DFT results

| crystal | space group | system | theory | remark | result |
|---|---|---|---|---|---|
| (010)-oriented MgSiPAs surface | Cc, No. 9 | 8.3 Å thick film | DFT (LDA) | - | electron affinity 4.48 eV |
| (010)-oriented BaCa₂Au₂ surface | Cmc2₁, No. 36 | 14.6 Å thick film | DFT-r2SCAN | - | surface energy 0.54 J/m² |
| Fe2NiAs | I4/mmm | (100) surface, 3.5 Å film | DFT (LDA) | - | calculated band gap 0.00 eV |
| CaCoF4 | I41/a | - | HISS | - | largest spin moment on one atom 2.702 μB |
| (101̄0)-oriented Ti₅Ni₇ surface | P3̄m1, No. 164 | 8.2 Å thick film | HISS | - | density of states within about 0.2 eV of the Fermi level 0.583 states/eV per atom |
| (001)-oriented NaLiTe surface | Pnma, No. 62 | 8.3 Å thick film | DFT-HSE06 | - | calculated smallest direct gap 2.789 eV |
| Y4Al2O | I4/mmm | (100) surface, 6.8 Å film | DFT (LDA) | doubtful: it includes the strain energy of another functional's geometry | surface energy 1.25 J/m² |
| B2 PdAl | Pm-3m | Fe substituting for Pd, 1 in 16 | r²SCAN+rVV10 | - | density of states within about 0.4 eV of the Fermi level 0.336 states/eV per atom; spin polarisation near the Fermi level -4.35 %; net spin moment of the cell 2.036 μB; largest spin moment on one atom 2.038 μB |
| CuAu-ordered CuInS2 | P-4m2 | Co substituting for In, 1 in 8 | DFT-r2SCAN | doubtful: the moment doesn't fit the electron count, so bands are partly filled on this k-mesh | net spin moment of the cell 2.889 μB; largest spin moment on one atom 2.316 μB |
| Ta₂Ge | Pnma, No. 62 | - | HSEsol | - | density of states within about 0.4 eV of the Fermi level 0.306 states/eV per atom |
| MgRh₂Si | Fm3̄m, No. 225 | - | DFT-PBEsol | - | density of states within about 0.2 eV of the Fermi level 0.340 states/eV per atom; mean Fermi velocity 4.451 10⁵ m/s |
| Mg₄Pt₅Cu | P4/mmm, No. 123 | neutral vacancy on the Mg sublattice (VMg) (site 1 of 2), 40-atom supercell, referenced to the pure elements | DFT-PBEsol | - | defect formation energy 2.89 eV |
| Pb₄Si₄Ge₅C₃ | Imm2, No. 44 | - | DFT (LDA) | - | density of states within about 0.4 eV of the Fermi level 0.315 states/eV per atom |
| Sc₄Ru₂ZnGa | R3̄m, No. 166 | substitutional Al on the Zn site (AlZn), 1 in every 4 substituted | HSE12 | - | density of states within about 0.4 eV of the Fermi level 0.384 states/eV per atom |
| Hf3N4 | R-3m | (11-20) surface, 5.1 Å film | r²SCAN+D3(BJ) | - | electron affinity 2.47 eV |
| InGa₆As₇ | I4̄m2, No. 119 | substitutional Sb on the As site (SbAs) (site 4 of 4), 1 in every 35 substituted | DFT-PBEsol | - | substitution energy 0.57 eV |